{"formula": "La2SiO5", "sg": "P21/c", "xc": "r2SCAN, quasi-harmonic to first order", "αV/3 at 300 K (r2SCAN) [ppm/°C]": 5.8, "r2SCAN average linear TEC in the range 300–1000 K [ppm/°C]": 6.7, "average Grüneisen parameter at 300 K (r2SCAN)": 0.68, "r2SCAN thermal pressure coefficient at 300 K [MPa/K]": 1.44, "axial thermal expansivity along a at T = 300 K from r²SCAN [ppm/°C]": 8.7, "r2SCAN lattice thermal expansion coefficient (1/b)(db/dT) at 300 K [ppm/°C]": -1.7}
{"formula": "zirconium tin nitride Zr5Sn3N", "sg": "P63/mcm", "xc": "r2SCAN, quasi-harmonic to first order", "αV/3 at 300 K (r2SCAN) [ppm/°C]": 9.5, "r2SCAN average linear TEC in the range 300–1000 K [ppm/°C]": 10.1, "average Grüneisen parameter at 300 K (r2SCAN)": 1.82, "r2SCAN thermal pressure coefficient at 300 K [MPa/K]": 3.56}
{"formula": "titanium platinum nitride Ti2PtN", "sg": "Cmcm", "xc": "r2SCAN, quasi-harmonic to first order", "αV/3 at 300 K (r2SCAN) [ppm/°C]": 7.5, "r2SCAN average linear TEC in the range 300–1000 K [ppm/°C]": 8.4, "average Grüneisen parameter at 300 K (r2SCAN)": 1.84, "r2SCAN thermal pressure coefficient at 300 K [MPa/K]": 5.02}
{"formula": "rhodium thallium sulfide Rh3Tl2S2", "sg": "R-3m", "xc": "r2SCAN+rVV10, quasi-harmonic to first order", "αV/3 at 300 K (r2SCAN) [ppm/°C]": 15.0, "average Grüneisen parameter at 300 K (r2SCAN)": 2.09, "r2SCAN thermal pressure coefficient at 300 K [MPa/K]": 4.40, "axial thermal expansivity along a at T = 300 K from r²SCAN [ppm/°C]": 8.7, "r2SCAN lattice thermal expansion coefficient (1/b)(db/dT) at 300 K [ppm/°C]": 8.7, "αc (300 K, r²SCAN) [ppm/°C]": 27.5}
{"formula": "Bi4As3Se", "sg": "Pm", "xc": "r2SCAN+rVV10, quasi-harmonic to first order", "αV/3 at 300 K (r2SCAN) [ppm/°C]": 16.7, "r2SCAN average linear TEC in the range 300–1000 K [ppm/°C]": 16.9, "average Grüneisen parameter at 300 K (r2SCAN)": 1.48, "r2SCAN thermal pressure coefficient at 300 K [MPa/K]": 2.18}
{"formula": "Ti2SiN", "sg": "P63/mmc", "xc": "r2SCAN, quasi-harmonic to first order", "αV/3 at 300 K (r2SCAN) [ppm/°C]": 8.5, "r2SCAN average linear TEC in the range 300–1000 K [ppm/°C]": 10.1, "average Grüneisen parameter at 300 K (r2SCAN)": 1.73, "r2SCAN thermal pressure coefficient at 300 K [MPa/K]": 4.67}
{"formula": "zirconium nitride Zr6N5", "sg": "C2/m", "xc": "r2SCAN, quasi-harmonic to first order", "αV/3 at 300 K (r2SCAN) [ppm/°C]": 6.4, "r2SCAN average linear TEC in the range 300–1000 K [ppm/°C]": 7.5, "average Grüneisen parameter at 300 K (r2SCAN)": 1.66, "r2SCAN thermal pressure coefficient at 300 K [MPa/K]": 4.23}
{"formula": "LaAsS", "sg": "Pnma", "xc": "r2SCAN, quasi-harmonic to first order", "αV/3 at 300 K (r2SCAN) [ppm/°C]": 10.9, "r2SCAN average linear TEC in the range 300–1000 K [ppm/°C]": 11.4, "average Grüneisen parameter at 300 K (r2SCAN)": 1.51, "r2SCAN thermal pressure coefficient at 300 K [MPa/K]": 2.45}
{"formula": "Y3HfN4", "sg": "Cmmm", "xc": "r2SCAN, quasi-harmonic to first order", "αV/3 at 300 K (r2SCAN) [ppm/°C]": 7.8, "r2SCAN average linear TEC in the range 300–1000 K [ppm/°C]": 8.9, "average Grüneisen parameter at 300 K (r2SCAN)": 1.82, "r2SCAN thermal pressure coefficient at 300 K [MPa/K]": 4.50}
{"formula": "wolframite-type scandium tantalate", "sg": "P2/c", "xc": "r2SCAN, quasi-harmonic to first order", "αV/3 at 300 K (r2SCAN) [ppm/°C]": 4.0, "r2SCAN average linear TEC in the range 300–1000 K [ppm/°C]": 5.2, "average Grüneisen parameter at 300 K (r2SCAN)": 0.84, "r2SCAN thermal pressure coefficient at 300 K [MPa/K]": 2.23}
{"formula": "intermetallic ScNiZn", "sg": "Cmcm", "xc": "r2SCAN, quasi-harmonic to first order", "αV/3 at 300 K (r2SCAN) [ppm/°C]": 12.2, "r2SCAN average linear TEC in the range 300–1000 K [ppm/°C]": 12.8, "average Grüneisen parameter at 300 K (r2SCAN)": 1.58, "r2SCAN thermal pressure coefficient at 300 K [MPa/K]": 4.09}
{"formula": "barium lanthanum oxide BaLa2O4", "sg": "Fd-3m", "xc": "r2SCAN+rVV10, quasi-harmonic to first order", "αV/3 at 300 K (r2SCAN) [ppm/°C]": 6.4, "r2SCAN average linear TEC in the range 300–1000 K [ppm/°C]": 7.2, "average Grüneisen parameter at 300 K (r2SCAN)": 1.02, "r2SCAN thermal pressure coefficient at 300 K [MPa/K]": 1.81}
{"formula": "clinopyroxene CaZnGe2O6", "xc": "r2SCAN, quasi-harmonic to first order", "αV/3 at 300 K (r2SCAN) [ppm/°C]": 10.1, "r2SCAN average linear TEC in the range 300–1000 K [ppm/°C]": 11.5, "average Grüneisen parameter at 300 K (r2SCAN)": 1.18, "r2SCAN thermal pressure coefficient at 300 K [MPa/K]": 3.07}
{"formula": "barium tin oxide BaSn3O4", "sg": "P-62c", "xc": "r2SCAN, quasi-harmonic to first order", "αV/3 at 300 K (r2SCAN) [ppm/°C]": 15.4, "r2SCAN average linear TEC in the range 300–1000 K [ppm/°C]": 16.5, "average Grüneisen parameter at 300 K (r2SCAN)": 0.94, "r2SCAN thermal pressure coefficient at 300 K [MPa/K]": 1.69, "axial thermal expansivity along a at T = 300 K from r²SCAN [ppm/°C]": 17.6, "r2SCAN lattice thermal expansion coefficient (1/b)(db/dT) at 300 K [ppm/°C]": 17.6}
{"formula": "intermetallic TiMn2Al5", "sg": "I4/mmm", "xc": "r2SCAN, quasi-harmonic to first order", "αV/3 at 300 K (r2SCAN) [ppm/°C]": 12.2, "r2SCAN average linear TEC in the range 300–1000 K [ppm/°C]": 13.5, "average Grüneisen parameter at 300 K (r2SCAN)": 1.53, "r2SCAN thermal pressure coefficient at 300 K [MPa/K]": 3.83}
{"formula": "bismuth indium telluride BiInTe2", "sg": "R-3m", "xc": "r2SCAN+rVV10, quasi-harmonic to first order", "αV/3 at 300 K (r2SCAN) [ppm/°C]": 20.9, "average Grüneisen parameter at 300 K (r2SCAN)": 1.80, "r2SCAN thermal pressure coefficient at 300 K [MPa/K]": 2.24}